First-principles data

compound & space group & system & theory & remark & E$_{terrace}$ − E$_{step}$ (total energies at the most stable site of each kind, positive if the step is preferred) [eV] & change in step energy per unit length on moving Al from the terrace to the step [meV/Å] & log10 of the step-to-terrace site occupancy ratio (most stable site of each, dilute Boltzmann estimate at 25 °C) & log10 of the step-to-terrace site occupancy ratio (most stable site of each, dilute Boltzmann estimate at 200 °C) & log10 of the step-to-terrace site occupancy ratio (most stable site of each, dilute Boltzmann estimate at 400 °C) \\
\hline
Cu & Fm-3m & solute Al on the (111) surface, unreconstructed, with the A step (close-packed, with a square microfacet), on the vicinal (557) surface with terraces 12.4 Å wide, one Al per 7.6 Å of step & PBEsol & not checked against measurements & -0.07 & 9 & -1.1 & -0.7 & -0.5 \\